Within DFT-r2SCAN, Cs<sub>2</sub>ThBrCl<sub>4</sub>I (I4mm, no. 107) (remark: doubtful: the cell and its end members may not have kept one structure) is found to have a mixing energy relative to Cs<sub>2</sub>ThBr<sub>5</sub>I and Cs<sub>2</sub>ThCl<sub>5</sub>I in the I4mm structure of -1.400 meV atom⁻¹.